Calculated properties

cubic NbRu₃C (Pm3̄m) | r²SCAN | calculated band gap: 0.0 eV
monoclinic Cs₂Zn₁₀P₃Br₁₃ (Pc) | HSE06 | calculated band gap: 3.3 eV
zinc-blende GeSi | r2SCAN+rVV10 | static permittivity: 13
tetragonal Y₂Tl₃O₂ (I4/mmm) | r2SCAN+rVV10 | energy of formation: -2.0 eV/atom
orthorhombic SrPdHg₂ (Cmcm) | r2SCAN, from the optical spectrum | plasma energy of the free electrons: 4.53 eV
trigonal SrZnSn₂O₆ (P3̄1m) | r²SCAN | mean electron mass: 0.37 m_e
tetragonal BaRh₂P₂ (I4/mmm) | r²SCAN | energy of formation: -1.1 eV/atom
trigonal NaCaScF₆ (P312) | r²SCAN | volume: 14 Å³/atom
triclinic KGaH₃ (P1̄) | r2SCAN+rVV10 | volume: 18 Å³/atom
monoclinic Sr₃Ga₂TiO₈ (Pm) | HSE06 | calculated least direct gap: 4.55 eV
rhombohedral InSe (R3̄m) | r2SCAN+rVV10 | hole mass in the heaviest direction: 1.74 mₑ | holes' distance to the next band at their edge: 1.22 eV | electrons' least distance to the next band, among the states near their edge: 1.69 eV | holes' least distance to the next band, among the states near their edge: 1.12 eV | mean mass of the heavier carrier: 0.30 mₑ; vs experiment: InSe (hexagonal): hole mass = 0.5 m_e (in the basal plane)
LiAu2 (Fd-3m) | r²SCAN | energy of formation: -0.3 eV/atom
orthorhombic KCdSb (Pnma) | r2SCAN+rVV10 | density-of-states mass of the electrons: 0.06 mₑ | electron mass in the lightest direction: 0.05 mₑ | electron mass in the heaviest direction: 0.11 mₑ | electrons' distance to the next band at their edge: 0.29 eV | density-of-states mass of the holes: 1.33 mₑ | hole mass in the lightest direction: 0.64 mₑ
monoclinic CsSbSe₂ (Cm) | r²SCAN | calculated least direct gap: 0.93 eV
cubic NaGa₂AlF₆ (Fm3̄m) | r²SCAN | energy of formation: -2.8 eV/atom
tetragonal Li₃AgTe₂ (P4̄m2) | HSE06 | calculated least direct gap: 2.64 eV
Na2Au (I4/mcm) | PBEsol | logarithmic mean energy of the phonons that couple: 8.6 meV | product of λ and the phonons' mean square energy: 30 meV²
Li3MgCd2Sb3 (Imm2) | optB86b-vdW | energy of formation: -0.4 eV/atom
SrNi2B2N (I4/mmm) | r²SCAN | volume: 11 Å³/atom
cotunnite-type PbBr2 (Pnma), temperature: 600, bands: hse06, doping: 20 | r2SCAN's bands fitted to HSE06's (with spin-orbit coupling) | band gap of the bands used, in HSE06 with spin-orbit coupling, negative for an overlap: 3.40 eV
cubic YIrBi (F4̄3m) | r2SCAN+rVV10 | energy of formation: -0.7 eV/atom
monoclinic SeSBr₂ (Cc) | r2SCAN+rVV10, averaged at 300 K | mean hole mass: 1.12 mₑ
trigonal Nb₅B₈Cl₂ (P3̄m1) | r2SCAN+rVV10 | energy of formation: -0.9 eV/atom
Mn2TiS6 (P-3m1) | r2SCAN+rVV10 | volume: 19 Å³/atom